Mo3Mn3B8 (No. 25) by r2SCAN => atomic volume 8.9 Å^3/atom
(001)-oriented Cs2Zn3S4 surface (No. 72) by r2SCAN (remark: may be polar) => surface formation energy 1.06 J/m²